crystal & system & functional & nearest-neighbour distance from the molecule's H to surface Ge [Å] & adsorption-induced elongation of the molecule's longest-stretched Si-H bond [%] \\
\hline
p(2×2) asymmetric-dimer structure of clean Ge(100) & methylsilane adsorbed, 1.28 nm² cell & r2SCAN+rVV10 & 1.92 & 4 \\